Calculated properties

Q: What does r²SCAN on HSE06 geometries give for Ga on Zn's site next to a vacancy of Zn in wurtzite ZnO (P63mc) (charge 0, spin 1/2, about C1 symmetry, nucleus: Zn with 4 O at 1.92 to 2.01 Å, 2.01 Å from the atom with the most spin) (remark: the isotropic part lacks core polarization)?
A: The isotropic part of the zinc-67 hyperfine coupling is -17.9 MHz and the ⁶⁷Zn anisotropic hyperfine constant b (A∥ = a + 2b) is 2.89 MHz.